r²SCAN run on Ta2VN3 (Ima2) finished: electron-phonon coupling parameter = 0.126, conduction-electron mean free path at 300 K = 23.42 nm
r²SCAN run on BaPt2As (I-42d), -3% uniaxial strain along [110] finished: lowest zone-center optical phonon frequency (negative if imaginary) = 13.93 1/cm
PBEsol run on Na1 O1 (Immm, #71) finished: calculated bandgap = 1.89 eV
PET-OMAD-S (machine-learned potential) run on Cu3 Ir1 Mg6 Rh2 (C2/m, #12), at 6 GPa finished: lowest zone-center optical phonon frequency (negative if imaginary) = 52.26 1/cm
PBEsol run on Br6 Cs1 La1 Na2 (R3, #146) finished: shear modulus (VRH average) = 4.56 GPa, isotropic Young's modulus in the Voigt–Reuss–Hill (VRH) scheme = 12.25 GPa, C11 = 19.08 GPa, C12 = 11.31 GPa, C13 = 9.22 GPa
r²SCAN run on beta-cristobalite SiO2 (I-42d, #122), +1% uniaxial strain along [110] finished: average Poisson strain = 0.040 %
LDA run on Ga2 Ir1 Sc1 (Cmcm, #63) finished: density of electronic states g(E) within roughly 0.2 eV on either side of the Fermi level = 0.591 states/eV per atom
HSE06 run on Nb1 Ru2 Ta2 W1 (Cmmm, #65) finished: lowest zone-center optical phonon frequency (negative if imaginary) = 100.8 1/cm
optB86b-vdW run on K2 Pd1 Se2 (Immm, #71) finished: volume = 26.7 Å³ per atom
r²SCAN run on Cu3 Sn1 (Pm-3m, #221) finished: density of electronic states g(E) within roughly 0.2 eV on either side of the Fermi level = 0.279 states/eV per atom, average electron speed at the Fermi level = 11.03 10⁵ m/s
r²SCAN run on ordered MgS0.2Se0.2Te0.6 (R3m, #160) finished: volume = 29.8 Å³ per atom
r²SCAN run on Ru3 V1 (Pm-3m, #221) finished: electron-phonon coupling parameter = 0.995, conduction-electron mean free path at 300 K = 3.618 nm
HSE06 run on Cd3HgSe4 (I-42m) finished: formation energy from the elements = -0.65 eV atom⁻¹
r²SCAN run on 2H-YCuO2 finished: static ε_r = 10.3
r²SCAN run on C1 Ga1 Hf2 (R-3m, #166) finished: volume = 16.1 Å³ per atom
LDA run on Fe1 Mn3 Rh2 (P4/mmm, #123) finished: density of electronic states g(E) within roughly 0.2 eV on either side of the Fermi level = 1.184 states/eV per atom, spin polarisation of the electronic states near the Fermi level = 29.26 %, largest atomic spin magnetic moment = 3.303 Bohr magnetons